Calculated properties

With DFT (r2SCAN), we obtain for Tb6Al3Si (I4/mcm) a non-4f contribution to the total magnetic moment of 0.52 μB per formula unit, a magnetisation excluding the 4f contribution of 0.023 T and a spin polarization P at E<sub>F</sub> (%, excl. 4f moments) of 10. Calculations on DyFeTeO<sub>6</sub> (P-31c) with r2SCAN+U yield a non-4f contribution to the total magnetic moment of 0.00 μB per formula unit. Calculations on orthorhombic thulium orthochromite with r2SCAN+U yield a non-4f contribution to the total magnetic moment of 0.00 μB per formula unit. Calculations on Ca3Er2PuN6 (C2/m, monoclinic) with DFT (r2SCAN) yield a non-4f contribution to the total magnetic moment of 2 μB per formula unit and a magnetisation excluding the 4f contribution of 0.14 T.